DFT results

Pt₂Pd₅Ni₅ [C2/m] by DFT-r2SCAN => resistivity times mean free path along worst axis 9.63 ×10⁻¹⁶ Ω m², spin polarisation of current 41 %
In₂Sc₃ [R-3m] by DFT-r2SCAN => resistivity times mean free path along worst axis 18.3 ×10⁻¹⁶ Ω m²
CrMnCo2 [P4/mmm] by DFT-r2SCAN => resistivity times mean free path along worst axis 11.8 ×10⁻¹⁶ Ω m², spin polarisation of current 72 %
ZnMgCa [Pnma] by DFT-r2SCAN => resistivity times mean free path along worst axis 19.9 ×10⁻¹⁶ Ω m²